First-principles data

With ωB97M-V//r2SCAN+rVV10, we obtain for the reaction OH* + AcOH → OAc* + H2O (AcOH = acetic acid) on hydroxylated monoclinic ZrO2(-111), with 4.5 bridging OH per nm² (1.33 nm² cell) (remark: not checked against measurements; the product isn't quite the equation's) a reaction energy (from the separated reactants to the adsorbed products) of -1.68 eV and a reaction energy (from the separated reactants to the separated products) of -1.16 eV.
Calculations on CO2_ad → CO_ad + O_ad on Al-terminated γ-TiAl (110) with r2SCAN+rVV10//rev-vdW-DF2 (remark: not checked against measurements; the slab's lower magnetic state isn't used) yield a reaction energy (each species adsorbed separately) of -1.78 eV.